C2H6N10S2 (space group P-1), at 3 GPa by rVV10 => calculated energy band gap 1.88 eV
BaAsTe2F (space group C2/m) by r²SCAN+D3(BJ) => calculated energy band gap 0.28 eV
SnSr2Br8 (space group C2/m) by GGA-PBEsol => calculated energy band gap 0.89 eV
Al3Pt2 (space group P-3m1), -2% axial strain in the [11-20] direction by HSE06 hybrid DFT => calculated energy band gap 0.00 eV